First-principles data

At the rev-vdW-DF2 level, CH3N(CH)N adsorbed on Pt(111) shows a shortest bond from adsorbate C to surface Pt of 2.06 Å, a shortest bond from adsorbate N to surface Pt of 1.94 Å, a longest C-H bond length within the adsorbate of 1.10 Å, a longest C-N bond length within the adsorbate of 1.47 Å and a N-N bond length within the adsorbate of 1.27 Å.